DFT results

| Crystal | Space group | System | Method | Remark | Result |
|---|---|---|---|---|---|
| Tl2WO6(311) slab | P21/c | - | r²SCAN | perhaps lowered by a distortion | specific surface energy 0.73 J/m² |
| Ca4Zn4As2Te3Se2 | P-3m1 | neutral Te vacancy, Te-rich | r²SCAN+rVV10 | - | formation enthalpy 3.78 eV |